Simulation summary

magnesium on the Sc sublattice at the Σ5 (310)[001] symmetric tilt grain boundary in L1₂-ordered Al₃Sc (GB solute coverage = 0.95 atoms nm⁻²) was studied in DFT (r2SCAN) (remark: not checked against measurements), where its segregation energy at the most favorable site relative to the corresponding bulk Al₃Sc site, negative if segregating equals -0.99 eV. An added F atom (bonded to 2 Al at 1.85 to 2.01 Å with an angle of 152°; 4.9 Å into the amorphous Al2O3 from the interface) at an O vacancy with added 2 F (charge 0; 2.4 Å into the amorphous Al2O3 from the interface) in a stack of amorphous Al₂O₃ on an amorphous InGaZnO₄ substrate was studied in r²SCAN ΔSCF on HSE06 geometries (remark: atoms' shifts narrowly missed their lab check; one small model of the interface), where its core-level F 1s binding energy (on a scale that puts the mean O 1s line of the amorphous Al2O3 at 531 eV, calibrated to one measured line of each element) equals 685.31 eV. Within HSE06 on r²SCAN geometries, an In atom (bonded to 6 O; to 5 O without the defect; 2.80 Å from the defect) at interstitial H (charge -1; as a hydroxyl; nearest metals Ga at 2.3 Å, In at 2.8 Å, In at 2.8 Å, In at 2.9 Å and Ga at 2.9 Å) in amorphous indium gallium zinc oxide with an atomic ratio of In:Ga:Zn = 2:3:1 (remark: such values missed their lab check, which had only other elements; a learned potential made the glass; metals trap two of the electrons, and in HSE06 such forms are almost never as stable as charge +1; includes a lasting rearrangement of the glass) is found to have a C_Q(¹¹⁵In) of -346 MHz. The Sn_P defect in gallium phosphide (GaP) (charge +1, spin 1, about C3v symmetry, nucleus: P with 4 Ga at 2.34 to 2.36 Å, 3.9 Å from the atom with the most spin, mean of 3 alike) was studied in hybrid DFT (HSE06) (remark: the ground state is unsure), where its ∫(ρ↑ − ρ↓) dV over the atom's Voronoi cell equals 0.017 electrons and its N_p↑ − N_p↓ in the atom's PAW sphere equals 0.011 electrons. Within RPBE//r²SCAN+rVV10, the reaction O-H* + SiH2(NEt2)2 → O-SiH2(NEt2)* + HNEt2 (first ligand exchange) on hydroxylated ZrO₂(1̄11) (monoclinic) with 2.3 terminal OH, 2.3 bridging OH and 2.3 H₂O per square nanometre (cell cross-section 1.33 nm² parallel to the surface) (remark: r2SCAN+rVV10 missed its lab check on barriers; a higher saddle may lie on the way; the saddle covers only part of the step) is found to have an energy barrier from a local minimum to a saddle point, largest along the path of 0.20 eV, a transition-state energy relative to the separated reactants of 0.73 eV, an energy barrier of the reverse surface reaction, from adsorbed products of 0.63 eV and an energetic span of the reaction path, desorption included (largest rise from any state to a later one) of 1.48 eV. the reaction CoCp(CO)2* → Co(CO)2* + (Cp)* on Si-terminated CoSi2(111) precovered with 2.0 (Cp) per nm² (1.49 nm² cell) was studied in harmonic transition-state theory on rev-vdW-DF2 (remark: this method missed its lab check on clean surfaces' barriers; the layer rearranges into a higher form than its reference, and a lower one may exist; the search may have missed a lower arrangement of the layer; DFT didn't follow the whole path; may be too fast, as any rise to the separated fragments isn't counted), where its log10 of the forward rate constant in s⁻¹ at 200 °C equals 0.4, its log10 of the forward rate constant in s⁻¹ at 300 °C equals 2.8 and its log10 of the forward rate constant in s⁻¹ at 400 °C equals 4.4. Within DD-PBE0 on HSE06 geometries, a nearest-neighbor Al_Si–C_Si pair in zinc-blende silicon carbide (3C polytype, charge 0, spin 1/2, about Cs symmetry, nucleus: Si with 4 C at 1.88 to 1.93 Å, 3.31 Å from the atom with the most spin, mean of 2 alike) (remark: the isotropic part lacks core polarization) is found to have an isotropic hyperfine constant a(²⁹Si) of 4.66 MHz and a ²⁹Si dipolar hyperfine coupling T (A∥ = a_iso + 2T) of -0.22 MHz. Within r²SCAN+rVV10 with HSE06 band edges, the Fe_Mg defect in ordered Mg₀.₅Zn₀.₅Se (space group P4̄m2, no. 115) (ordered alloy) (remark: less sure for a partly filled d or f shell; the host's gap may be too narrow; this method missed its lab check) is found to have a charge-state transition level (+/0) referenced to the VBM of 1.07 eV and a charge-state transition level (+/0) under the CBM of 1.87 eV. Within r²SCAN+rVV10//rev-vdW-DF2, Mo(C₆H₆)₂* → Mo(C₆H₆)* + C₆H₆* on NH/Mo(110) (NH precoverage = 9.1 nm⁻²) (1.75 nm² of surface per periodic cell) (remark: the same calculation in rev-vdW-DF2 missed its lab check on clean surfaces' barriers; the layer has a lower arrangement that the search missed; the barrier may be too high, as the path starts above the reactants' lowest state; the saddle has no imaginary mode on a rigid slab; the clean surface's value is doubtful; DFT didn't follow the whole path; it binds differently on the clean surface) is found to have a ΔE_TS relative to the clean surface (gas-phase reference for both) of 1.72 eV. a free-standing (110) slab of monoclinic (P21/c) Hf₀.₅Zr₀.₅O₂ with 8 cation layers (alternating Hf and Zr planes, 1 HCl adsorbed per 38 Å² cell on each surface) was studied in r²SCAN+rVV10 (remark: not checked against measurements; sensitive to the arrangement of H), where its average Bader charge on the cations of cation plane 7, counting from the surface of higher vacuum energy equals 2.67 e and its average Bader charge on the cations of cation plane 8, counting from the surface of higher vacuum energy equals 2.61 e. Within r²SCAN+rVV10//rev-vdW-DF2, SiICH₃* → CH₃* + SiI* on the Si-terminated ZrSi₂(021) surface (c < a < b) (remark: the same calculation in rev-vdW-DF2 missed its lab check) is found to have an activation energy from the adsorbed reactant of 1.45 eV. Within r²SCAN+rVV10, polar orthorhombic (Pca21) ZrO2 with Ba on 3.12% of the cation sites and Nb on 6.25% of the cation sites (stress-free, one quasi-random Zr29Nb2BaO64 cell, uniform polarization reversal through the tetragonal structure) (remark: this method missed its lab check; real films switch at far lower fields) is found to have an ideal coercive field from the steepest point of the switching energy profile, forward of 10.3 MV/cm and an ideal coercive field from the steepest point of the switching energy profile, backward of 9.1 MV/cm.